Q: What does SevenNet-0 (machine-learned potential) give for a Bi atom occupying a S lattice site in SnPtSSe₃ in P3m1, trigonal (on 1 of 4 sublattice sites) (remark: doubtful: it includes the strain energy of another functional's geometry)?
A: The substitution energy is 1.11 eV.

Q: What does PBEsol give for the (112̄0) surface of ordered AlAs₀.₅Sb₀.₅ in R3m, rhombohedral (4.2 Å thick film)?
A: The theoretical band gap E_g is 1.67 eV.